DFT results

Calculations on B19 TiPd (Pmma) (+2.4% biaxial strain in the (100) plane) with PBEsol yield a lowest zone-centre optic mode frequency (negative when imaginary) of 70.70 cm^-1.
With PBEsol, we obtain for TiV2MoO6 (R3, no. 146) (ε_biax = -2.4% in the (11-20) plane) (remark: without LO-TO splitting) a highest phonon wavenumber at q = 0 (without LO–TO splitting) of 663 cm^-1.
Calculations on TiCuGe (P-62m, no. 189) with PBEsol (remark: without LO-TO splitting) yield a highest phonon wavenumber at q = 0 (without LO–TO splitting) of 302 cm^-1.
With HSE06, we obtain for B19 TiAu (Pmma, no. 51) ((001) biaxial strain, ε_∥ = +1.5%, ε_⊥ = 0) a calculated energy band gap of 0.00 eV.
With PBEsol, we obtain for K2InCl5 (C2, no. 5) (cell parameters taken from K2InBr5) a lowest zone-centre optic mode frequency (negative when imaginary) of 36.09 cm^-1.
Calculations on NaAgF2 (P63/mmc, no. 194) with PBEsol yield an E_form of -1.80 eV per atom.
With r2SCAN, we obtain for Ta3TiW2C3 (P3m1, no. 156) a volume per atom of 13.2 Å3/atom.
Calculations on BeO (I4/m, no. 87) (ε_biax = +1.5% in the (001) plane) with PBEsol yield a lowest zone-centre optic mode frequency (negative when imaginary) of 246.3 cm^-1, a direction-averaged lattice contribution to the thermal conductivity at 300 K of 94.41 W m-1 K-1, a lattice thermal conductivity κ_⊥ (normal to c) at 300 K of 79.44 W m-1 K-1, a phonon thermal conductivity along the c-axis at 300 K of 124.3 W m-1 K-1 and a κ_l,avg (300 K, no isotope scattering) of 94.72 W m-1 K-1. In the lab, unstrained BeO (P63mc) shows a thermal conductivity of 250 W/(m K) (substrate) and a thermal conductivity of 2.1 W/(cm K) (density 2.8 g/cm3). In the lab, unstrained BeO (bromellite, P63mc) shows a thermal conductivity of 370 W/(m K) (in the basal plane).
With PBEsol, we obtain for Sr3Au2Mg2P4 (P-3m1, no. 164) (remark: without LO-TO splitting) a highest phonon wavenumber at q = 0 (without LO–TO splitting) of 328 cm^-1.
With PBEsol, we obtain for Si5C (Imm2) (at 6 GPa) a longest center-to-vertex distance in the Si coordination polyhedron of 2.308 Å and a relative volume change of -4.652 %.
Calculations on NaLiZnSe2 (P3m1, no. 156) with r2SCAN yield a conduction-band effective mass of 0.17 m0.
With PBEsol, we obtain for Ca4PdPtAu2P4 (Imm2, no. 44) a polycrystalline shear wave velocity of 2.459 km s⁻¹ and a Debye characteristic temperature from elastic data of 301.4 K.